Simulation summary

Formula, Case, Functional, Remark, Permittivity between fields of ±1 MV/cm (normal to the layers), Polarization induced by 1 MV/cm (normal to the layers) [μC/cm²], Energy density stored at 1 MV/cm (normal to the layers) [J/cm³]
superlattice of alternating (111) layers of rock-salt MgO and CaO, "repeat unit of 1 + 1 cation layers, cell fully relaxed in R3̄m, pseudocubic a, b, c from shortest to longest, fixed-cell monodomain response at 0 K", r2SCAN+rVV10 with PBEsol's Born charges and ε∞, "not checked against measurements; r2SCAN+rVV10 misses the rise in permittivity seen in real (Be,Mg)O films", 12.5, 1.02, 0.51